Simulation summary

Q: What does CAM-B3LYP give for cubic potassium barium antimonide KBaSb (F-43m)?
A: The calculated VBM–CBM gap is 4.16 eV.